At the LDA+U+SOC level, the (001) surface of HoB12 (space group Fm-3m) (7.4 Å film) (remark: doubtful: it includes the strain energy of another functional's geometry) shows a surface energy of 3.8 J/m2.

According to HSE12s, the (100) facet of Nb3Al2 (space group P4/mbm) (thickness t = 17.4 Å) (remark: doubtful: it includes the strain energy of another functional's geometry) has a surface energy of 2.8 J/m2.

According to DFT-r2SCAN, the (11-20) facet of Ag6Al (space group R-3) (thickness t = 7.6 Å) has a surface energy of 1.1 J/m2.

According to DFT-PBEsol, the (110) facet of Sc6N5 (space group C2/m) (thickness t = 9.1 Å) has a surface energy of 2.2 J/m2.

At the DFT-PBEsol level, the (110) facet of Fe5Pt2PdNi2 (space group Pmmm) (thickness t = 4.3 Å) shows a surface energy of 2.1 J/m2.

At the DFT-HSE06 level, the (110) facet of Mg3PtAu2 (space group P4/mmm) (thickness t = 6.7 Å) (remark: doubtful: it includes the strain energy of another functional's geometry) shows a surface energy of 1.0 J/m2.

At the PET-OMat-S (machine-learned potential) level, the (100) surface of Fe5Co4 (space group I4/mmm) (8.4 Å film) shows a surface energy of 2.7 J/m2.

According to r²SCAN+rVV10+SOC, the (010) surface of GaAl2N3 (space group Cc) (9.4 Å film) (remark: doubtful: it includes the strain energy of another functional's geometry) has a surface energy of 2.5 J/m2.

At the SG4 level, the (001) surface of SrAg2AlSe4 (space group I222) (3.9 Å film) (remark: doubtful: it includes the strain energy of another functional's geometry) shows a surface energy of 0.4 J/m2.

According to PET-OMat-S (machine-learned potential), the (100) facet of NaNpCO5 (space group Pmn2_1) (thickness t = 7.3 Å) has a surface energy of 0.8 J/m2.

According to optPBE-vdW, the (10-10) facet of Ti2NbRu6Al3 (space group P-3m1) (thickness t = 7.4 Å) (remark: doubtful: it includes the strain energy of another functional's geometry) has a surface energy of 2.7 J/m2.

At the r²SCAN+rVV10 level, the (010) surface of Mn3ReO6 (space group P21/c) (7.8 Å film) (remark: not the ground state; doubtful: it includes the strain energy of another functional's geometry) shows a surface energy of 1.3 J/m2.

According to DFT-HSE06, the (110) facet of TiAuZn2 (space group F-43m) (thickness t = 6.6 Å) (remark: doubtful: it includes the strain energy of another functional's geometry) has a surface energy of 1.4 J/m2.

According to DFT-PBEsol, the (10-11) facet of ZrCr6Ge6 (space group P6/mmm) (thickness t = 3.8 Å) has a surface energy of 1.7 J/m2.

At the DFT-r2SCAN level, the (010) facet of Ca2AlNbO6 (space group P2_1/c) (thickness t = 8.1 Å) shows a surface energy of 1.6 J/m2.

At the DFT-PBEsol level, the (100) surface of FeCo4Ni8 (space group C2/m) (11.7 Å film) shows a surface energy of 3.0 J/m2.

According to DFT-HSE06, the (100) facet of Sc2Co2Zn (space group Immm) (thickness t = 9.8 Å) (remark: doubtful: it includes the strain energy of another functional's geometry) has a surface energy of 1.8 J/m2.

According to DFT-HSE06, the (110) facet of CoFe (space group Pm-3m) (thickness t = 5.9 Å) (remark: doubtful: it includes the strain energy of another functional's geometry) has a surface energy of 2.7 J/m2.

According to PET-MAD-S 1.6 (machine-learned potential), the (010) facet of HfPdSb (space group Pnma) (thickness t = 8.7 Å) has a surface energy of 1.2 J/m2.

At the MACE-MPA-0 (machine-learned potential) level, the (010) facet of Sr2AgGa (space group Amm2) (thickness t = 9.1 Å) shows a surface energy of 0.5 J/m2.

According to DFT-HSE06, the (311) facet of L12 TiIr3 (space group Pm-3m) (thickness t = 6.9 Å) (remark: doubtful: it includes the strain energy of another functional's geometry) has a surface energy of 3.4 J/m2.

According to SevenNet-0 (machine-learned potential), the (10-10) facet of Zr2Ni4ZnAl (space group P-3m1) (thickness t = 7.0 Å) has a surface energy of 2.1 J/m2.

At the DFT-r2SCAN level, the (110) surface of PdAuIn2 (space group Fm-3m) (7.0 Å film) shows a surface energy of 0.6 J/m2.

At the PET-OMat-S (machine-learned potential) level, the (100) facet of Hf4NiGe (space group I422) (thickness t = 12.9 Å) shows a surface energy of 1.9 J/m2.